Computed values

When orthorhombic SZO (Pnma, no. 62) is calculated with r²SCAN's bands fitted to HSE06's (with spin-orbit coupling), the input bandgap (HSE06+SOC) is 5.30 eV. We ran HSE06 on MnBaTeO$_6$ (P312, no. 149) and found that its calculated energy gap is 3.85 eV. When the manganese nickel antimonide MnNiSb$_2$ (P$\bar{3}$m1, no. 164) is calculated with r2SCAN, the calculated density is 7.69 g/cm3, the signed distance to the hull of all other phases (positive above) is 74 meV atom⁻¹, the cohesive energy of the solid is 3.45 eV/atom and the density of states at the Fermi level is 0.57 per eV per atom. When Al$_2$Ga$_2$Sb$_2$O$_9$ (Pbam, no. 55) (temperature: 300) is calculated with Boltzmann equation in the hybrid HSE06, the mean phonon thermal conductivity at 300 K from Boltzmann transport with the HSE06 hybrid functional is 9.31 W/(m K), the lowest directional lattice thermal conductivity at 300 K from the Boltzmann transport equation with HSE06 is 7.89 W/(m K), the anisotropy factor κ$_{lat}$(max)/κ$_{lat}$(min) at T = 300 K from the BTE with the HSE06 hybrid functional is 1.45, the phonon ⟨Γ/ω⟩ at 300 K (HSE06, BTE) is 1.38 % and the wave-like tunneling fraction of κ$_L$ at 300 K from the Boltzmann transport equation with HSE06 is 4.76 %. When CdAg$_2$SiSe$_2$S$_2$ (Pc, no. 7) is calculated with r2SCAN, the ΔE$_f$ is -0.52 eV/atom. We ran Boltzmann equation in r²SCAN, with Ca's mass set to 76.5 on Ca2LaRuO6 (Pc, #7) (temperature: 300, mass of: Ca, mass: 76.5) and found that its average phonon linewidth-to-frequency ratio at 300 K from the r2SCAN Boltzmann transport equation with the mass of one element modified is 3.31 %, its wave-like tunneling fraction of the lattice thermal conductivity at 300 K from the Boltzmann transport equation in r2SCAN with the mass of one element altered is 18.54 %, its Γ$_{4ph}$/Γ$_{total}$ of heat-carrying phonons at 300 K (r2SCAN, BTE, mass of one element changed) is 13.6 % and its phonon mean free path at 50% cumulative lattice thermal conductivity at 300 K (BTE, r2SCAN, one element's mass changed) is 34.1 nm. When a (10$\bar{1}$2) slab of scandium bismuth phosphide Sc$_2$BiP (P6$_3$/mmc, no. 194) is calculated with r²SCAN+rVV10, the surface energy per unit area is 1.20 J/m². When the Ca-Ti-Rh compound CaTi$_2$Rh$_3$ (P4/mmm, no. 123) is calculated with r2SCAN, the twice the first moment of the Eliashberg function α²F(ω) is 103.5 meV² and the α²F-weighted log-average phonon energy from r2SCAN, including any correction for SOC is 15.5 meV.